1. InFeCa in No. 99: r2SCAN meta-GGA enthalpy of formation -0.2 eV atom⁻¹